Calculated properties

compound & space group & method & remark & highest phonon wavenumber at q = 0 (without LO–TO splitting) [cm⁻¹] \\
\hline
Sr$_{3}$AsSb & No. 59 & GGA-PBEsol & without LO-TO splitting & 165 \\
CoCu$_{2}$Al$_{4}$ & No. 12 & EAM (force field) & doubtful: it relaxed to a cell whose proportions differ from the given one's by over 8%; without LO-TO splitting & 305 \\
Rb2OsF6 & Fm-3m & SevenNet-l3i5 (machine-learned potential) & without LO-TO splitting & 601 \\
Ga$_{3}$AlSeTe$_{5}$ & No. 8 & PET-OMAD-S (machine-learned potential) & without LO-TO splitting & 347 \\
Ir$_{8}$Pd & No. 139 & GGA-PBEsol & without LO-TO splitting & 205 \\
CdSn$_{3}$Se$_{4}$ & No. 166 & GGA-PBEsol & without LO-TO splitting & 160 \\
PdIn$_{2}$ & No. 70 & GGA-PBEsol & without LO-TO splitting & 220 \\
La$_{2}$YCu$_{3}$O$_{6}$ & No. 12 & SevenNet-0 (machine-learned potential) & without LO-TO splitting & 674 \\